{"formula": "bond scission of adsorbed CH3CH2CH that gives CH3CH2C* and H* on ruthenium (0001)", "xc": "harmonic transition-state theory on optB88-vdW//rev-vdW-DF2", "remark": "the same calculation in rev-vdW-DF2 missed its lab check on barriers", "log10 of the forward rate constant in s⁻¹ (200 °C)": 13.0, "log10 of the forward rate constant in s⁻¹ (300 °C)": 13.1, "log10 of the forward rate constant in s⁻¹ (400 °C)": 13.1, "log10 of the backward rate constant in s⁻¹ (300 °C, per site at unit coverages)": 6.4}